DFT results

formula  system  method  remark  result
InGaZnO4 with an amorphous structure  Zn atom (bonded to 4 O; 2.29 Å from the defect) at interstitial H (charge -1; as H on metal; nearest metals Ga at 1.5 Å, Zn at 2.3 Å, Ga at 2.5 Å, Ga at 2.9 Å and Zn at 3.0 Å)  r2SCAN meta-GGA  such values missed their lab check; a learned potential made the glass; the structure isn't a minimum in HSE06; usually not the lowest form at this charge  C_Q(⁶⁷Zn) 12.8 MHz; quadrupole asymmetry parameter η 0.31
In-Ga-Zn oxide (amorphous, 5:1:6 metal atomic ratio)  Zn atom (bonded to 5 O; to 4 O without the defect; 2.34 Å from the defect) at an O vacancy holding one H (charge -1; as H on metal; the missing O was bonded to 2 In and 2 Zn; nearest metals Zn at 1.8 Å, In at 2.0 Å, Zn at 2.3 Å, In at 2.7 Å and In at 3.7 Å)  r2SCAN meta-GGA  such values missed their lab check; a learned potential made the glass; it may ionize in a larger cell; metals trap two of the electrons, and in HSE06 such forms are almost never as stable as charge +1  C_Q(⁶⁷Zn) 33.5 MHz; quadrupole asymmetry parameter η 0.29
In-Ga-Zn oxide (amorphous, 1:1:4 metal atomic ratio)  Zn atom (bonded to 4 O; 3.89 Å from the defect) at an O vacancy (charge +2; the missing O was bonded to 1 In, 1 Ga and 2 Zn; nearest metals Zn at 1.7 Å, Zn at 2.1 Å, Ga at 2.3 Å, In at 2.7 Å and Zn at 3.1 Å)  HSE06 on r2SCAN geometries  such values missed their lab check; a learned potential made the glass  C_Q(⁶⁷Zn) 24.1 MHz
In-Ga-Zn oxide (amorphous, 3:1:1 metal atomic ratio)  Zn atom (bonded to 5 O; 3.51 Å from the defect) at interstitial H (charge -1; as H on metal; nearest metals In at 1.8 Å, Zn at 1.9 Å, Ga at 2.7 Å, In at 2.9 Å and In at 3.3 Å)  r2SCAN meta-GGA  such values missed their lab check; a learned potential made the glass; usually not the lowest form at this charge  C_Q(⁶⁷Zn) 19.5 MHz; quadrupole asymmetry parameter η 0.51
amorphous In-Zn oxide (In:Zn = 1:1)  Zn atom (bonded to 4 O; 3.72 Å from the defect) at interstitial H (charge -1; as a hydroxyl; nearest metals In at 2.7 Å, In at 2.7 Å, In at 2.9 Å, In at 3.1 Å and Zn at 3.1 Å)  r2SCAN meta-GGA  such values missed their lab check; a learned potential made the glass; it may ionize in a larger cell; metals trap two of the electrons, and in HSE06 such forms are almost never as stable as charge +1; includes a lasting rearrangement of the glass  C_Q(⁶⁷Zn) 19.1 MHz; quadrupole asymmetry parameter η 0.47
amorphous In-Zn oxide (In:Zn = 1:3)  Zn atom (neighbours O at 1.89, 1.92, 2.05 and 2.32 Å; nearest metal Zn at 2.83 Å; 2.7 Å from the defect) at an O vacancy (charge +2; the missing O was bonded to 1 In and 3 Zn; nearest metals Zn at 1.9 Å, In at 2.6 Å, Zn at 2.7 Å, Zn at 2.7 Å and Zn at 3.1 Å)  HSE06 on r2SCAN geometries  such values missed their lab check; a learned potential made the glass; the sign means little, as η is near 1  C_Q(⁶⁷Zn) -31.0 MHz; quadrupole asymmetry parameter η 0.93
amorphous In-Ga-Zn oxide (In:Ga:Zn = 2:1:3)  Zn atom (bonded to 4 O; 2.56 Å from the defect) at interstitial H (charge -1; as a hydroxyl; nearest metals Zn at 2.4 Å, Zn at 2.6 Å, In at 2.7 Å, In at 2.7 Å and Zn at 2.8 Å)  r2SCAN meta-GGA  such values missed their lab check; a learned potential made the glass; it may ionize in a larger cell; metals trap two of the electrons, and in HSE06 such forms are almost never as stable as charge +1; includes a lasting rearrangement of the glass  C_Q(⁶⁷Zn) 13.6 MHz; quadrupole asymmetry parameter η 0.45